We ran DD-r2SCAN + one-dimensional multiphonon theory with HSE06 coupling on a pair made of F in an interstitial position and H in an interstitial position (Fᵢ–Hᵢ) in InGaZnO₄ [P2/m, No. 10] (ordered cation arrangement, net magnetization 2 μB (q = +2), 1 μB (q = +1)) (remark: the same atoms are lower as another defect; from an extrapolated curve; such values missed their lab check badly, and real capture can be far faster) and found that its σ_p (direct multiphonon, 300 K, q = +1) is 3.7e-19 cm².
We ran PBEsol ΔSCF on r2SCAN+rVV10 geometries on a C atom (in C8H19MoN2; bonded to 3 H and C; one of 6 alike) of the adsorbed product of the step O-Mo(NtBu)2(NMe2)* → O-MoH(NtBu)2* + MeN=CH2 (earlier: Mo(NtBu)2(NMe2)2 binds at O-H and loses NMe2 as HNMe2) on α-cristobalite SiO2(101) with 4.9 single silanols per nm² (coverage 0.61 per nm²) (remark: its lab check passed, but had no case like this; the product may have lower forms) and found that its C 1s XPS binding energy referred to the vacuum level of the surface before adsorption and calibrated to a single measured peak is 290.00 eV.